At the HSE06 with spin-orbit coupling where it matters, at 300 K level, orthorhombic Ga3PSe3 in #31 shows a density-of-states mass of the holes in HSE06 of 1.72 mₑ and a density-of-states mass of the electrons in HSE06 of 0.18 mₑ.
At the HSE06 with spin-orbit coupling where it matters, at 300 K level, chalcopyrite silver aluminum sulfide shows a density-of-states mass of the holes in HSE06 of 5.95 mₑ.
At the HSE06 hybrid DFT level, orthorhombic Ra2PrInSe5 in #36 (remark: without spin-orbit coupling) shows a density-of-states mass of the holes in HSE06 of 1.09 mₑ, a density-of-states mass of the electrons in HSE06 of 0.26 mₑ, a complexity factor of the holes in HSE06 of 1.5, a hole mass in HSE06, in the lightest direction of 0.38 mₑ, a hole mass in HSE06, in the heaviest direction of 2.19 mₑ and a least vertical distance from the holes' band to the next, near its edge, in HSE06 of 0.05 eV.
At the HSE06 with spin-orbit coupling where it matters, at 300 K level, wurtzite zinc telluride in #186 shows a density-of-states mass of the holes in HSE06 of 0.45 mₑ and a density-of-states mass of the electrons in HSE06 of 0.12 mₑ.
At the HSE06 with spin-orbit coupling where it matters, at 300 K level, In2SnSe in I-42d shows a density-of-states mass of the holes in HSE06 of 0.86 mₑ.